monoclinic HfO2 (space group #14), S–vacancy defect pair (S_O–V_Hf), charge -1, spin 1/2, on the O site with 3 Hf at a mean 2.08 Å, about C1 symmetry, nucleus: Hf with 7 O at 1.98 to 2.24 Å, 3.82 Å from the atom with the most spin; r2SCAN on HSE06 geometries (remark: this charge is never the stable one; the isotropic part lacks core polarization); isotropic ¹⁷⁷Hf hyperfine coupling a -3.54 MHz; axial ¹⁷⁷Hf hyperfine coupling b (A∥ = a + 2b) 0.75 MHz